Computed values

1. orthorhombic Gd₃NbO₇(010)/orthorhombic AlGaN₂(100) [wurtzite (11-20)] junction: r2SCAN+rVV10 ideal work of separation (W_sep) 1.50 J/m^2, shortest interatomic distance across the interface 1.73 Å, dipole potential step across the interface 0.28 eV